Computed values

Within r²SCAN ΔSCF on r²SCAN+rVV10 geometries, a Ti atom (in Cl3Ti; bonded to 3 Cl, and to N and Ti of the surface) of the adsorbed product of the step TiCl4 → TiCl3* + Cl* on TiN(100) (clean surface) (0.86 nm⁻² coverage) (remark: not checked against measurements; not fully relaxed in its magnetic state; the product may have lower forms; less sure for a transition metal in a compound) is found to have an initial-state Ti 2p3/2 binding energy shift (vs. Ti bound to 4 Cl in gaseous TiCl4, work function of the adsorbate-free surface added) of -3.81 eV.
Within r²SCAN ΔSCF on r²SCAN+rVV10 geometries, a surface Ti atom (bonded to 5 O, and to S of the adsorbate; 0.8 Å below the adsorbate-free surface's top heavy atom) beside intact adsorbed thiophene on clean anatase TiO2(101) (0.86 nm⁻² coverage) (remark: its lab check passed, but had no case like this; less sure for a transition metal in a compound) is found to have an initial-state contribution to the substrate-referenced titanium 2p3/2 binding-energy shift of -0.26 eV.
Within r²SCAN ΔSCF on r²SCAN+rVV10 geometries, a Ti atom (in C6H18N3Ti; bonded to 3 N, and to 2 O of the surface) of the adsorbed product of the step O-H* + Ti(NMe2)4 → O-Ti(NMe2)3* + HNMe2 on (0001)-oriented hexagonal La2O3 with a hydroxylated surface carrying 10.0 OH sites per nm² (0.83 nm⁻² coverage) (remark: not checked against measurements; one of several forms of this termination; the surface is metastable, as it has a lower form; the product may have lower forms; less sure for a transition metal in a compound) is found to have an initial-state part of the Ti 2p3/2 shift (relative to Ti bonded to 4 N in gaseous Ti(NMe2)4) of -0.12 eV.